Computed values

Crystal  Symmetry  Case  Theory  Remark  Fe self-force constant along the softest principal axis [eV/Å²]  Middle eigenvalue of the on-site force-constant matrix of Fe [eV/Å²]  Maximum principal value of the onsite force-constant tensor Φii of the iron atom [eV/Å²]
ZnInGaO4  R3m, #160  Fe interstitial, modeled as ordered, net defect charge +3 e, N↑ − N↓ = 5  DFT-PBEsol  -  10.3  13.3  14.4
4H-SiC  P6_3mc, #186  substitutional Fe impurity at the Si site, 4H phase, neutral defect on the Si h site  DFT-HSE06  from a small supercell, whose images affect the defect strongly  24.3  24.3  24.7